First-principles data

Task: estimate the DFT-PBEsol result for cubic Zr<sub>4</sub>IrRh<sub>3</sub>As<sub>4</sub> [#215].
Answer: elastic modulus C<sub>44</sub> 74.61 GPa, Poisson's ratio (Hill) 0.329, longitudinal sound velocity v<sub>l</sub> (polycrystalline) 5.360 km s⁻¹, transverse sound velocity v<sub>t</sub> of the polycrystalline aggregate 2.707 km s⁻¹ and Debye temperature derived from elastic moduli 341.9 K

Task: estimate the EAM (force field) result for Zr2TaCu3 [P4/mmm].
Answer: elastic modulus C<sub>44</sub> 71.76 GPa and Poisson's ratio (Hill) 0.346

Task: estimate the MACE-MPA-0 (machine-learned potential) result for rhombohedral La<sub>2</sub>Co<sub>3</sub>Ga [#166].
Answer: elastic modulus C<sub>44</sub> 13.55 GPa, Poisson's ratio (Hill) 0.381, longitudinal sound velocity v<sub>l</sub> (polycrystalline) 3.852 km s⁻¹, transverse sound velocity v<sub>t</sub> of the polycrystalline aggregate 1.688 km s⁻¹ and Debye temperature derived from elastic moduli 220.1 K

Q: What does PET-OMAD-S (machine-learned potential) give for hexagonal ScTaZn<sub>4</sub> [#186]?
A: The elastic modulus C<sub>44</sub> is 58.08 GPa, the Poisson's ratio (Hill) is 0.282, the longitudinal sound velocity v<sub>l</sub> (polycrystalline) is 4.720 km s⁻¹, the transverse sound velocity v<sub>t</sub> of the polycrystalline aggregate is 2.602 km s⁻¹ and the Debye temperature derived from elastic moduli is 349.2 K.

Task: estimate the PET-MAD-S 1.6 (machine-learned potential) result for In3AuSb4 [P4/mmm].
Answer: elastic modulus C<sub>44</sub> 8.40 GPa, Poisson's ratio (Hill) 0.337, longitudinal sound velocity v<sub>l</sub> (polycrystalline) 3.120 km s⁻¹, transverse sound velocity v<sub>t</sub> of the polycrystalline aggregate 1.549 km s⁻¹ and Debye temperature derived from elastic moduli 172.7 K

Q: What does PET-OMat-S (machine-learned potential) give for rhombohedral K<sub>2</sub>LiMoO<sub>3</sub>F<sub>3</sub> [#146]?
A: The elastic modulus C<sub>44</sub> is 12.82 GPa, the Poisson's ratio (Hill) is 0.348, the longitudinal sound velocity v<sub>l</sub> (polycrystalline) is 4.138 km s⁻¹, the transverse sound velocity v<sub>t</sub> of the polycrystalline aggregate is 1.998 km s⁻¹ and the Debye temperature derived from elastic moduli is 266.0 K.

Q: What does MACE-MPA-0 (machine-learned potential) give for rhombohedral PbMg<sub>4</sub>SSe<sub>4</sub> [#160]?
A: The elastic modulus C<sub>44</sub> is 38.41 GPa, the Poisson's ratio (Hill) is 0.254, the longitudinal sound velocity v<sub>l</sub> (polycrystalline) is 4.625 km s⁻¹, the transverse sound velocity v<sub>t</sub> of the polycrystalline aggregate is 2.654 km s⁻¹ and the Debye temperature derived from elastic moduli is 313.2 K.

Q: What does SevenNet-l3i5 (machine-learned potential) give for rhombohedral NbMoCo<sub>10</sub> [#148]?
A: The elastic modulus C<sub>44</sub> is 56.70 GPa, the Poisson's ratio (Hill) is 0.361, the longitudinal sound velocity v<sub>l</sub> (polycrystalline) is 5.531 km s⁻¹, the transverse sound velocity v<sub>t</sub> of the polycrystalline aggregate is 2.580 km s⁻¹ and the Debye temperature derived from elastic moduli is 381.4 K.

Task: estimate the PET-MAD-S 1.6 (machine-learned potential) result for AgCu2Cl4 [P-42m].
Answer: elastic modulus C<sub>44</sub> 3.80 GPa, Poisson's ratio (Hill) 0.428, longitudinal sound velocity v<sub>l</sub> (polycrystalline) 2.662 km s⁻¹, transverse sound velocity v<sub>t</sub> of the polycrystalline aggregate 0.947 km s⁻¹ and Debye temperature derived from elastic moduli 111.6 K

Q: What does rigid-ion Morse (force field) give for tetragonal Ba<sub>2</sub>ZrGeO<sub>6</sub> [#123]?
A: The elastic modulus C<sub>44</sub> is 109.3 GPa, the Poisson's ratio (Hill) is 0.267, the longitudinal sound velocity v<sub>l</sub> (polycrystalline) is 6.932 km s⁻¹, the transverse sound velocity v<sub>t</sub> of the polycrystalline aggregate is 3.911 km s⁻¹ and the Debye temperature derived from elastic moduli is 546.4 K.

Task: estimate the DFT-HSE06 result for rhombohedral LuInO<sub>3</sub> [#161] (in the LuBiO<sub>3</sub> lattice).
Answer: elastic modulus C<sub>44</sub> 27.57 GPa, Poisson's ratio (Hill) 0.238, longitudinal sound velocity v<sub>l</sub> (polycrystalline) 3.706 km s⁻¹, transverse sound velocity v<sub>t</sub> of the polycrystalline aggregate 2.174 km s⁻¹ and Debye temperature derived from elastic moduli 286.2 K

Q: What does PET-MAD-S 1.6 (machine-learned potential) give for trigonal MgZn<sub>3</sub>SeTe<sub>3</sub> [#156]?
A: The elastic modulus C<sub>44</sub> is 15.97 GPa, the Poisson's ratio (Hill) is 0.301, the longitudinal sound velocity v<sub>l</sub> (polycrystalline) is 3.801 km s⁻¹, the transverse sound velocity v<sub>t</sub> of the polycrystalline aggregate is 2.028 km s⁻¹ and the Debye temperature derived from elastic moduli is 221.4 K.

Task: estimate the MACE-MPA-0 (machine-learned potential) result for VMo5Ge2 [P-4m2].
Answer: elastic modulus C<sub>44</sub> 88.49 GPa, Poisson's ratio (Hill) 0.317, longitudinal sound velocity v<sub>l</sub> (polycrystalline) 6.382 km s⁻¹, transverse sound velocity v<sub>t</sub> of the polycrystalline aggregate 3.304 km s⁻¹ and Debye temperature derived from elastic moduli 446.3 K

Task: estimate the SevenNet-0 (machine-learned potential) result for rhombohedral Mg<sub>3</sub>VNi<sub>4</sub> [#166].
Answer: elastic modulus C<sub>44</sub> 15.04 GPa, Poisson's ratio (Hill) 0.415, longitudinal sound velocity v<sub>l</sub> (polycrystalline) 5.068 km s⁻¹, transverse sound velocity v<sub>t</sub> of the polycrystalline aggregate 1.928 km s⁻¹ and Debye temperature derived from elastic moduli 273.9 K

Q: What does r2SCAN+D3(BJ) give for trigonal In<sub>2</sub>GaAlSb<sub>4</sub> [#156]?
A: The elastic modulus C<sub>44</sub> is 21.24 GPa, the Poisson's ratio (Hill) is 0.275, the theoretical Vickers hardness (H<sub>v</sub>, empirical model) is 3.958 GPa, the longitudinal sound velocity v<sub>l</sub> (polycrystalline) is 3.982 km s⁻¹, the transverse sound velocity v<sub>t</sub> of the polycrystalline aggregate is 2.218 km s⁻¹ and the Debye temperature derived from elastic moduli is 232.4 K.

Task: estimate the MACE-MPA-0 (machine-learned potential) result for CaScAu2Ge2 [P-3m1].
Answer: elastic modulus C<sub>44</sub> 30.12 GPa, Poisson's ratio (Hill) 0.289, longitudinal sound velocity v<sub>l</sub> (polycrystalline) 3.721 km s⁻¹, transverse sound velocity v<sub>t</sub> of the polycrystalline aggregate 2.026 km s⁻¹ and Debye temperature derived from elastic moduli 246.3 K

Q: What does SevenNet-l3i5 (machine-learned potential) give for trigonal yttrium titanium tantalate [#163]?
A: The elastic modulus C<sub>44</sub> is 71.70 GPa, the Poisson's ratio (Hill) is 0.298, the longitudinal sound velocity v<sub>l</sub> (polycrystalline) is 6.404 km s⁻¹, the transverse sound velocity v<sub>t</sub> of the polycrystalline aggregate is 3.432 km s⁻¹ and the Debye temperature derived from elastic moduli is 488.1 K.

Q: What does SevenNet-l3i5 (machine-learned potential) give for PbBiSe2F [P4/nmm]?
A: The elastic modulus C<sub>44</sub> is 8.28 GPa, the Poisson's ratio (Hill) is 0.346, the longitudinal sound velocity v<sub>l</sub> (polycrystalline) is 2.922 km s⁻¹, the transverse sound velocity v<sub>t</sub> of the polycrystalline aggregate is 1.417 km s⁻¹ and the Debye temperature derived from elastic moduli is 160.3 K.

Q: What does PET-OMat-S (machine-learned potential) give for rhombohedral Mg<sub>2</sub>ScN [#166]?
A: The elastic modulus C<sub>44</sub> is 17.28 GPa, the Poisson's ratio (Hill) is 0.300, the longitudinal sound velocity v<sub>l</sub> (polycrystalline) is 6.229 km s⁻¹, the transverse sound velocity v<sub>t</sub> of the polycrystalline aggregate is 3.328 km s⁻¹ and the Debye temperature derived from elastic moduli is 423.8 K.

Task: estimate the HSE12 result for cubic HfNiAgAl [#216].
Answer: elastic modulus C<sub>44</sub> 75.51 GPa and Poisson's ratio (Hill) 0.376

Q: What does MACE-MPA-0 (machine-learned potential) give for rhombohedral Ca<sub>3</sub>NiVO<sub>6</sub> [#167]?
A: The elastic modulus C<sub>44</sub> is 44.23 GPa, the Poisson's ratio (Hill) is 0.292, the longitudinal sound velocity v<sub>l</sub> (polycrystalline) is 7.055 km s⁻¹, the transverse sound velocity v<sub>t</sub> of the polycrystalline aggregate is 3.826 km s⁻¹ and the Debye temperature derived from elastic moduli is 553.1 K.

Q: What does PET-OMAD-S (machine-learned potential) give for tetragonal Al<sub>2</sub>SbBi [#115] (in the Ga<sub>2</sub>SbBi lattice)?
A: The elastic modulus C<sub>44</sub> is 33.05 GPa, the Poisson's ratio (Hill) is 0.283, the longitudinal sound velocity v<sub>l</sub> (polycrystalline) is 4.006 km s⁻¹, the transverse sound velocity v<sub>t</sub> of the polycrystalline aggregate is 2.203 km s⁻¹ and the Debye temperature derived from elastic moduli is 235.2 K.

Task: estimate the PET-OMat-S (machine-learned potential) result for hexagonal ZrCo<sub>6</sub>Ge<sub>4</sub>Si<sub>2</sub> [#187].
Answer: elastic modulus C<sub>44</sub> 84.36 GPa, Poisson's ratio (Hill) 0.259, longitudinal sound velocity v<sub>l</sub> (polycrystalline) 6.332 km s⁻¹, transverse sound velocity v<sub>t</sub> of the polycrystalline aggregate 3.614 km s⁻¹ and Debye temperature derived from elastic moduli 510.4 K

Q: What does PET-OMat-S (machine-learned potential) give for tetragonal TiNi<sub>6</sub>Si [#123]?
A: The elastic modulus C<sub>44</sub> is 126.7 GPa, the Poisson's ratio (Hill) is 0.298, the longitudinal sound velocity v<sub>l</sub> (polycrystalline) is 6.450 km s⁻¹, the transverse sound velocity v<sub>t</sub> of the polycrystalline aggregate is 3.463 km s⁻¹ and the Debye temperature derived from elastic moduli is 514.8 K.